We ran PBEsol on RbCdSbBr6 in P312 and found that its ΔEf is -1.1 eV per atom.
When Ni2AsPO8 in Imm2 is calculated with TM (remark: doubtful: it includes the strain energy of another functional's geometry), the ΔEf is -1.3 eV per atom.
When Hf3Co2Si3 in Cmcm is calculated with PBEsol, the ΔEf is -0.9 eV per atom.
When Hf2TaCo4Ge2Si2 in Imm2 is calculated with r2SCAN, the ΔEf is -0.6 eV per atom.
We ran PBEsol on NbW2Pt2Si6 in Cm and found that its ΔEf is -0.4 eV per atom.
We ran PET-MAD-S 1.6 (machine-learned potential) on Cd2Hg8Se3STe6 in Pm and found that its ΔEf is -0.3 eV per atom.
We ran PBEsol on Cs2GeCl4Br2 in I4/mmm and found that its ΔEf is -1.4 eV per atom.
When SrAl2As2 in P63/mmc is calculated with vdW-DF2 (remark: doubtful: it includes the strain energy of another functional's geometry), the ΔEf is -0.8 eV per atom.
We ran PBEsol on Fe3CoNi12 in P4/mmm and found that its ΔEf is -0.1 eV per atom.
When LaScPt2O8 in P-1 is calculated with SevenNet-l3i5 (machine-learned potential) (remark: doubtful: it relaxed to a cell whose proportions differ from the given one's by over 8%), the ΔEf is -1.5 eV per atom.
When Ca5MgTe6 in C2/m is calculated with r2SCAN, the ΔEf is -1.8 eV per atom.
We ran r2SCAN on Ca2Co3O8 in C2/m and found that its ΔEf is -1.9 eV per atom.